Calculated properties

Crystal & Symmetry & Case & Functional & Remark & EA [eV] \\
\hline
trigonal AsBrZr & P3m1 & sheet, 3 ML & PBE+D3(BJ) & doubtful & 5.64 \\
B4 MgSe & - & (11-20) slab, 4.2 Å thick layer & optB88-vdW & - & 3.22 \\
2H-Ge & - & (11-20) slab, 6.1 Å thick hydrogen-passivated film & HSE06 & - & 2.80 \\
PtSSe2SnTe & - & neutral antisite Se on the Pt sublattice (SePt) in a sheet, 36-atom simulation cell & PBEsol & doubtful & 4.44 \\
rhombohedral Br3Sb & R-3 & sheet, 2 ML & LDA & - & 4.32 \\
chalcopyrite As2BeSn & - & (110) slab, 11.9 Å thick layer & r2SCAN+rVV10 & - & 4.59 \\
monoclinic SSeSn & Pm & sheet, 2 ML & PBE+D3(BJ) & - & 5.28 \\
monoclinic Al2GeO7Si & Cm & (010) slab, 3.9 Å thick layer & r²SCAN & - & 4.22 \\